{"formula": "excess Co atom in non-crystalline La2Hf2O7", "case": "charge +3, Fermi level at mid-gap, mean over cells' lowest sites", "xc": "DD-PBE0 on r2SCAN geometries", "remark": "not checked against measurements; a learned potential made the glass; the glass settled further in some cells", "solution energy referenced to the isolated Co atom [eV]": -2.58}
{"formula": "ZnSe", "case": "chlorine substituting for selenium complexed with indium substituting for zinc, in its lowest form at each charge", "xc": "DFT-r2SCAN", "remark": "not checked against measurements", "lowest eigenvalue of the elastic dipole tensor in charge state 0 (positive for lattice expansion) [eV]": -0.6, "median of the three elastic dipole tensor eigenvalues for the defect with charge 0 (positive when the crystal tends to expand) [eV]": 6.8, "maximum eigenvalue of the elastic dipole tensor P_ij for q = 0 (positive = expansive) [eV]": 8.4}
{"formula": "aqueous Si(OH)F2-OSiH3 + OH⁻ reaction (Si–O cleavage, SiO2 cluster model)", "case": "1 further explicit water, etchant at 1 mol/L, associative path", "xc": "PBE0-D3(BJ)/SMD//B3LYP-D4", "remark": "this method missed its lab check; with so few waters the separated reactants lie too high, so the etchant seems too reactive", "ΔG(separated reactants → reactant complex) at 25 °C [kJ mol⁻¹]": -64.0, "Gibbs energy change at 25 °C on going from the separated reactants to transition state 1 (Si-O formation accompanied by 2 H transfers) [kJ mol⁻¹]": -5.0, "ΔG of the adduct intermediate with respect to the separate reactants at 25 °C [kJ mol⁻¹]": -80.5, "free energy of the second transition state (Si–O bond breaking and hydrogen transfer) with respect to the isolated reactants at 25 °C [kJ mol⁻¹]": -22.6, "ΔG of the product complex vs. separated reactants (25 °C) [kJ mol⁻¹]": -69.9}
{"formula": "bare GaAs(110)", "case": "S atom (bonded to 2 H, and to Ga of the surface) of intact adsorbed H2S, coverage 0.74 per nm²", "xc": "r2SCAN on r2SCAN+rVV10 geometries", "net Bader charge of the sulfur atom in the ground state [e]": -0.13, "final-state Bader charge of S, including the core-hole charge [e]": -0.17, "Bader electrons gained by the adsorbate upon core-hole creation (overestimates the charge transfer)": 0.50}
{"formula": "NiGa", "sg": "Pm-3m", "case": "cleavage on the (100) plane, with a stepped cut in a cell of 4.07 × 4.07 Å", "xc": "RPBE on rescaled r2SCAN geometries", "remark": "not checked against measurements; may be of another magnetic state", "relaxed work of separation W_sep for the lowest-energy structure found with r2SCAN (both surfaces combined) [J/m²]": 2.65}
{"formula": "Ni(CH2CHCH2)2 adsorbed on Si-terminated NiSi2(111) precovered with 15.6 Ni per nm²", "case": "1.15 nm² cell", "xc": "r2SCAN+rVV10//rev-vdW-DF2", "remark": "the same calculation in rev-vdW-DF2 missed its lab check on clean surfaces; an adsorbed state may be short-lived; it binds differently on the clean surface", "change in adsorbate binding energy from the clean surface (positive = weakened, negative = strengthened) [eV]": 0.39}
{"formula": "diamond-cubic Ge", "sg": "Fd-3m", "case": "P on Ge's site next to a vacancy of Ge, at the measured lattice, charge 0, spin 1/2, about Cs symmetry, nucleus: Ge with 3 Ge at 2.46 to 2.48 Å, with the most spin", "xc": "r2SCAN on HSE06 geometries", "remark": "probably depends on the cell's size; sensitive to the k-mesh", "local spin population from Voronoi analysis [electrons]": 0.297}
{"formula": "adsorbate-free Ir(111)", "case": "band of the bend of CH bonded to two C and Pt (mixed with the C-C stretch of CH bonded to two C and Pt; the highest in wavenumber of 4 such; one mode per cell) at the reacting site after the step Pt(MeCp)Me3 → Pt(MeCp)Me2* + Me*, 1.0 nm² cell", "xc": "rev-vdW-DF2", "remark": "not checked against measurements; other bonds also changed, which the equation doesn't show; the product may have lower forms", "IR intensity per cell with the field normal to the surface [km/mol]": 1.2}